Calculated properties

With LAK on r2SCAN geometries, we obtain for a Ga atom (bonded to 4 O; 3.74 Å from the defect) at an O vacancy holding two H (charge +2; as one H on metal and a hydroxyl; the missing O was bonded to 1 In, 1 Ga and 1 Zn; nearest metals Ga at 1.8 Å, In at 2.1 Å, Zn at 2.6 Å, Ga at 3.1 Å and Zn at 3.8 Å) in a-InGaZnO<sub>4</sub> at a low density of 4.75 g/cm³ (remark: such values missed their lab check; a learned potential made the glass) a gallium-71 quadrupolar coupling C_Q of -22.4 MHz.